Computed values

According to r²SCAN+rVV10, Bi<sub>4</sub>PdCaNa<sub>2</sub> [P4/nmm] has an intraband plasma frequency maximised over crystal directions of 7.37 eV and a largest minus smallest principal plasma frequency of 5.29 eV. At the r2SCAN meta-GGA level, Rb10Cu7Hg5Te20 [P-4m2] shows an intraband plasma frequency maximised over crystal directions of 4.73 eV, a Fermi velocity (RMS average) of 10.57 10⁵ m/s, a bulk resistivity times mean free path, ρ<sub>0λ</sub> of 44.6 10⁻¹⁶ Ω m², a minimum ρλ over the transport axes of 29.7 10⁻¹⁶ Ω m² and a majority-minus-minority spin polarisation of the current of 0.0 %. According to r²SCAN+rVV10, Be<sub>2</sub>Pt<sub>2</sub>IrNd [Pmma] has an intraband plasma frequency maximised over crystal directions of 7.51 eV and a largest minus smallest principal plasma frequency of 3.99 eV. According to r²SCAN+rVV10, CsGa7 [R-3m] has an intraband plasma frequency maximised over crystal directions of 3.01 eV and a largest minus smallest principal plasma frequency of 2.07 eV. At the r²SCAN+rVV10 level, Ga<sub>2</sub>Rh<sub>3</sub>La [P6/mmm] shows an intraband plasma frequency maximised over crystal directions of 8.09 eV and a largest minus smallest principal plasma frequency of 4.71 eV. At the r²SCAN+rVV10 level, Pt<sub>2</sub>PdIr<sub>2</sub>Li<sub>5</sub> [Amm2] shows an intraband plasma frequency maximised over crystal directions of 6.70 eV and a largest minus smallest principal plasma frequency of 5.73 eV. At the r²SCAN+rVV10 level, Tl<sub>3</sub>Ba [P6<sub>3</sub>/mmc] shows an intraband plasma frequency maximised over crystal directions of 4.83 eV and a largest minus smallest principal plasma frequency of 1.44 eV. At the r²SCAN+rVV10 level, CuLiTe<sub>2</sub> [Pmm2] shows an intraband plasma frequency maximised over crystal directions of 8.12 eV and a largest minus smallest principal plasma frequency of 6.64 eV. According to r²SCAN+rVV10, Zr4P3Te2 [R3m] has an intraband plasma frequency maximised over crystal directions of 3.36 eV and a largest minus smallest principal plasma frequency of 1.87 eV. According to r²SCAN+rVV10, Al<sub>2</sub>CuRe<sub>2</sub> [I4/mmm] has an intraband plasma frequency maximised over crystal directions of 4.62 eV and a largest minus smallest principal plasma frequency of 2.72 eV. According to r²SCAN+rVV10, ZnCa [Cmcm] has an intraband plasma frequency maximised over crystal directions of 6.17 eV and a largest minus smallest principal plasma frequency of 2.43 eV. At the r²SCAN+rVV10 level, Nb<sub>4</sub>AsPTe<sub>4</sub> [P-3m1] shows an intraband plasma frequency maximised over crystal directions of 3.83 eV and a largest minus smallest principal plasma frequency of 3.22 eV.